Simulation summary

crystal  system  theory  remark  ionization energy from the bulk VBM at the positive polar surface [eV]  bulk-based ionization potential (IP) of the negative polar face [eV]
free-standing ZrO2 slab (parent phase: polar orthorhombic Pca21, orientation: (011), cation layers: 4)  c-axis polarization, 38 Å² cell, 3 H2O added to each surface, 1 H⁺ relocated from the positively poled to the negatively poled surface  r2SCAN+rVV10  the same calculation in HSE06 missed its lab check; some molecules are loosely bound and turn easily; sensitive to the arrangement of H; the k-mesh can miss a band edge  6.79  6.76